Calculated properties

- zinc-blende AlP (F-43m), interstitial As: r2SCAN As–P nearest-neighbour bond length for charge +1 2.27 Å, As–P nearest-neighbour bond length for charge 0 2.28 Å, As–Al nearest-neighbour bond length for charge -1 2.26 Å
- zinc blende boron phosphide (F-43m), As_{B}: DD-RSH-CAM (remark: this charge state isn't settled) As–P nearest-neighbour bond length for charge +1 2.24 Å, As displacement from the ideal lattice site, charge state +1 0.02 Å, As–P nearest-neighbour bond length for charge 0 2.26 Å, As displacement from the ideal lattice site, charge state 0 0.08 Å